First-principles data

Formula	Case	Theory	Remark	Result
amorphous InGaZnO_x (In/Ga/Zn molar ratio 4/1/1)	O atom (bonded to 2 In, 1 Ga and 1 Zn; 2.91 Å from the defect) at interstitial H (charge -1; as a hydroxyl; nearest metals In at 2.6 Å, In at 2.7 Å, In at 2.7 Å, In at 2.7 Å and In at 2.7 Å)	LAK on r2SCAN geometries	such values missed their lab check; a learned potential made the glass; the structure isn't a minimum in HSE06; it may ionize in a larger cell; metals trap two of the electrons, and in HSE06 such forms are almost never as stable as charge +1	electric quadrupole coupling constant C_Q of the O-17 nucleus -2.49 MHz
amorphous InGaZnO_x (In/Ga/Zn molar ratio 2/3/1)	O atom (bonded to 2 In, 1 Ga and 1 Zn; to 1 In, 1 Ga and 1 Zn without the defect; 3.53 Å from the defect) at interstitial H (charge -1; as a hydroxyl; nearest metals Zn at 2.4 Å, Ga at 2.6 Å, In at 2.7 Å, In at 2.8 Å and Ga at 3.0 Å)	r2SCAN meta-GGA	such values missed their lab check; a learned potential made the glass; it may ionize in a larger cell; metals trap two of the electrons, and in HSE06 such forms are almost never as stable as charge +1; the sign means little, as η is near 1	electric quadrupole coupling constant C_Q of the O-17 nucleus 1.92 MHz; quadrupolar asymmetry 0.97
amorphous InGaZnO_x (In/Ga/Zn molar ratio 1/4/1)	O atom (bonded to 1 In, 2 Ga and 1 Zn at 1.89 to 2.20 Å), defect-free, quenched sample 3	LAK on r2SCAN geometries	such values missed their lab check; a learned potential made the glass	electric quadrupole coupling constant C_Q of the O-17 nucleus 2.09 MHz
amorphous oxide of In and Ga in the atomic ratio 1:2	O atom (bonded to 1 In and 3 Ga; 3.11 Å from the defect) at interstitial H (charge -1; as a hydroxyl; nearest metals Ga at 2.5 Å, Ga at 2.6 Å, In at 2.8 Å, In at 3.0 Å and In at 3.1 Å)	LAK on r2SCAN geometries	such values missed their lab check; a learned potential made the glass; metals trap two of the electrons, and in HSE06 such forms are almost never as stable as charge +1; includes a lasting rearrangement of the glass	electric quadrupole coupling constant C_Q of the O-17 nucleus 2.44 MHz
amorphous In-Ga-Zn oxide (In:Ga:Zn = 3:2:1)	O atom (bonded to 4 In; 3.00 Å from the defect) at an O vacancy holding one H (charge +1; as H on metal; the missing O was bonded to 3 In and 1 Ga; nearest metals In at 2.1 Å, In at 2.3 Å, In at 2.3 Å, Ga at 2.4 Å and Ga at 3.7 Å)	LAK on r2SCAN geometries	such values missed their lab check; a learned potential made the glass	electric quadrupole coupling constant C_Q of the O-17 nucleus -1.54 MHz
amorphous InGaZnO_x (In/Ga/Zn molar ratio 2/1/3)	O atom (bonded to 1 In and 3 Zn at 1.97 to 2.21 Å), defect-free, quenched sample 3	r2SCAN with semicore states	such values missed their lab check; a learned potential made the glass	electric quadrupole coupling constant C_Q of the O-17 nucleus -3.50 MHz
amorphous InGaZnO4 quenched at 3 K/ps	O atom (bonded to 1 In, 1 Ga and 1 Zn; 2.92 Å from the defect) at an O vacancy holding one H (charge +1; as H on metal; the missing O was bonded to 1 In, 1 Ga and 1 Zn; nearest metals Zn at 1.8 Å, In at 2.0 Å, Ga at 2.5 Å, Ga at 3.3 Å and In at 3.7 Å)	r2SCAN meta-GGA	such values missed their lab check; a learned potential made the glass; the sign means little, as η is near 1	electric quadrupole coupling constant C_Q of the O-17 nucleus 3.50 MHz; quadrupolar asymmetry 0.93
amorphous In-Ga oxide (In:Ga = 1:1)	O atom (neighbours Ga at 1.87 Å (which has 5 O), Ga at 2.11 Å (3 O), In at 2.23 Å (6 O), In at 2.30 Å (5 O); 2.84 Å from the defect) at an O vacancy holding one H (charge -1; as H on metal; the missing O was bonded to 3 In and 1 Ga; nearest metals Ga at 1.9 Å, In at 2.4 Å, In at 2.6 Å, In at 2.7 Å and In at 3.1 Å)	HSE06 on r2SCAN geometries	such values missed their lab check; a learned potential made the glass; it may ionize in a larger cell; metals trap two of the electrons, and in HSE06 such forms are almost never as stable as charge +1; includes a lasting rearrangement of the glass	electric quadrupole coupling constant C_Q of the O-17 nucleus 2.34 MHz; quadrupolar asymmetry 0.63